{"compound": "Al5GaN6", "space_group": "P31m", "system": "neutral N monovacancy (site 3 of 3), 36-atom cell", "method": "DFT-PBE", "mean radial shift ⟨Δr⟩ of the defect's first neighbours (negative if inward) [Å]": -0.025, "largest atomic shift in the host crystal [Å]": 0.074}
{"compound": "GeO8Sn2Zn2", "space_group": "C2/m", "system": "(100) face, 5.2 Å film", "method": "DFT-PBEsol", "surface energy γ [J/m^2]": 0.30}
{"compound": "1T-hafnium disulphide", "system": "isolated sheet, 2 layers", "method": "r²SCAN+rVV10", "IP [eV]": 6.66}
{"compound": "Heusler Co2FeIn", "system": "(110) face, 4.2 Å film", "method": "DFT-PBEsol", "density of electronic states g(E) within roughly 0.2 eV on either side of the Fermi level [states/eV per atom]": 1.259, "spin polarization near the Fermi level [%]": -52.46, "largest local spin magnetic moment μ_spin [Bohr magnetons]": 2.641}
{"compound": "AlBMo", "space_group": "C2/c", "system": "Zn substitutional on Al, 1 in 10", "method": "DFT-PBEsol", "substitution energy E_sub [eV]": 0.36}
{"compound": "Co2CdSi", "space_group": "P4/mmm", "system": "(110) surface, 3.9 Å film", "method": "DFT-PBE", "density of electronic states g(E) within roughly 0.2 eV on either side of the Fermi level [states/eV per atom]": 1.956}
{"compound": "SnGeO4", "space_group": "Cmmm", "system": "(010) surface, 6.6 Å film", "method": "DFT-PBEsol", "IP [eV]": 7.72}
{"compound": "Sb4Se3Te3", "space_group": "P-1", "system": "Ge substituting for Sb (next to 2 Se and 4 Te), 1 in 12", "method": "PBE+D3(BJ)", "substitution energy E_sub [eV]": 0.12}